Simulation summary

PBE0-D3(BJ) on r2SCAN+rVV10 geometries run on Zr2Al2O7 glass, one Kr atom, at one supercell's bottleneck, with a closest Kr–O contact of 2.64 Å and its centre 1.01 Å from the nearest atom of the empty host (remark: not checked against measurements; a learned potential made the glass; bonds of the glass change; the gas only turns or shifts at the saddle; the barrier is only a lower bound for its path; a lower path may be missing) finished: barrier to permeation (highest point of the easiest path through the glass, relative to the free gas) = 6.49 eV, barrier to diffusion (highest point of the easiest path through the glass, relative to the lowest site) = 4.73 eV
r²SCAN run on Ge DB with Ge_2O backbonding near the Al2O3/Ge(001) interface, 0.3 Å into the Ge from interface 2, the lower (001) face of Ge against Al2O3, total charge 0, reaction: Ge-H → bare Ge + H on a nearby anion (remark: one path at one site in one model; the products have a lower arrangement; only H's modes are counted; not checked against measurements) finished: zero-point correction to the forward barrier (with hydrogen) = -0.074 eV, zero-point correction to the forward barrier (with deuterium) = -0.052 eV, zero-point correction to the reverse barrier (with hydrogen) = -0.142 eV, zero-point correction to the reverse barrier (with deuterium) = -0.100 eV, zero-point correction to the reaction energy (with hydrogen) = 0.068 eV, zero-point correction to the reaction energy (with deuterium) = 0.048 eV
RPBE//rev-vdW-DF2 run on AlHCl2 adsorbed on Al/Cu-terminated η2-CuAl(001) (axes b < c < a) (remark: the same calculation in rev-vdW-DF2 missed its lab check on binding energies) finished: harmonic free energy of adsorption at 10 Pa (200 °C) = -0.01 eV, harmonic free energy of adsorption at 10 Pa (300 °C) = 0.25 eV, harmonic free energy of adsorption at 10 Pa (400 °C) = 0.51 eV
r2SCAN ΔSCF run on bixbyite Y2O3, (Al(Y)–Hf(Y)) defect complex, charge -1, on the Y site with 6 O at 2.25 to 2.33 Å and the Y site with 6 O at 2.28 Å, atom: Hf with 6 O at 1.97 to 2.21 Å, part of the defect (remark: such values missed their lab check, which had only other elements; the frozen core may make Hf's shifts 10 to 20% too large) finished: core-level Hf 4f binding-energy shift (relative to Hf on Y's site at charge +1) = -1.08 eV, initial-state part of the Hf 4f shift (relative to Hf on Y's site at charge +1) = -1.01 eV, final-state (screening) part of the Hf 4f shift (relative to Hf on Y's site at charge +1) = -0.07 eV
HSE06 on r2SCAN geometries run on amorphous In-Zn oxide (In:Zn = 1:3), In atom (bonded to 5 O; to 6 O without the defect; 2.51 Å from the defect) at an O vacancy (charge +2; the missing O was bonded to 2 In and 2 Zn; nearest metals Zn at 2.1 Å, Zn at 2.5 Å, In at 2.5 Å, Zn at 2.9 Å and In at 2.9 Å) (remark: such values missed their lab check, which had only other elements; a learned potential made the glass; includes a lasting rearrangement of the glass) finished: quadrupole coupling C_Q of ¹¹⁵In = -232 MHz
PBEsol run on Cr monomer on Rh(110) (remark: the same calculation in r2SCAN+rVV10 missed its lab check on metal adatoms) finished: adsorption energy from the free atom (negative if bound) = -4.229 eV
PW6B95-D3(BJ)//ωB97X-D3(BJ) run on precursor complex in the gas-phase ligand metathesis of ScBr3 with SiH2I2 giving ScBr2I and SiH2BrI, multiplicity = 1 (remark: not checked against measurements) finished: enthalpy at 298 K relative to the separated reactants = -76.3 kJ/mol
HSE06 on r2SCAN geometries run on amorphous gallium zinc oxide with an atomic Ga:Zn ratio of 1:2, Ga atom (bonded to 4 O; 3.12 Å from the defect) at an O vacancy (charge +2; the missing O was bonded to 1 Ga and 3 Zn; nearest metals Zn at 2.1 Å, Ga at 2.3 Å, Zn at 2.5 Å, Zn at 2.7 Å and Zn at 2.9 Å) (remark: such values missed their lab check; a learned potential made the glass; includes a lasting rearrangement of the glass) finished: quadrupole coupling C_Q of ⁷¹Ga = 15.8 MHz
LAK on r2SCAN geometries run on amorphous In-Ga oxide (In:Ga = 3:1), Ga atom (bonded to 5 O at 1.88 to 2.04 Å), defect-free, quenched sample 6 (remark: such values missed their lab check; a learned potential made the glass) finished: quadrupole coupling C_Q of ⁷¹Ga = 8.4 MHz
HSE06 run on 4H-SiC, pair made of a Sc dopant on a Si site and a vanadium dopant on a Si site, 4H polytype, charge +1, spin 1/2, on the quasi-cubic site of Si and the quasi-cubic site of Si, about C1 symmetry, nucleus: V with 4 C at 1.83 to 1.93 Å, part of the defect, 5.13 Å from the atom with the most spin finished: net spin on the atom (in its Voronoi cell) = -0.005 electrons, net d spin on the atom (in its PAW sphere) = -0.005 electrons
collision-limit rate theory on r2SCAN-D4//ωB97X-D3(BJ) run on gas-phase ligand exchange between NbHF4 and BH3 to form NbH2F3 and BH2F (remark: not checked against measurements; no saddle was found, and the real rate may be far lower) finished: log10 of an upper bound on the rate constant in cm³ molecule⁻¹ s⁻¹ (100 °C, high-pressure limit) = -13.1, log10 of an upper bound on the rate constant in cm³ molecule⁻¹ s⁻¹ (200 °C, high-pressure limit) = -12.1, log10 of an upper bound on the rate constant in cm³ molecule⁻¹ s⁻¹ (300 °C, high-pressure limit) = -11.5, log10 of an upper bound on the rate constant in cm³ molecule⁻¹ s⁻¹ (400 °C, high-pressure limit) = -11.1
PBEsol on HSE06 geometries run on diamond-cubic Ge, (Bi(Ge)–C(Ge)) defect complex, at the measured lattice, charge 0, spin 1/2, about C3v symmetry, nucleus: Ge with 4 Ge at 2.45 to 2.46 Å, 5.88 Å from the atom with the most spin, mean of 3 alike (remark: the isotropic part lacks core polarization) finished: isotropic ⁷³Ge hyperfine coupling a = -10.8 MHz, axial ⁷³Ge hyperfine coupling b (A∥ = a + 2b) = -0.30 MHz